First-principles data

Calculations on Ca<sub>2</sub>LaBiO<sub>6</sub> (space group R-3) with MACE-MPA-0+D3(BJ) (machine-learned potential) yield a V/N of 15.4 A^3/atom. With SevenNet-0 (machine-learned potential), we obtain for Ba<sub>3</sub>CdO<sub>4</sub> (space group Amm2) a heat of formation of -2.14 eV atom⁻¹.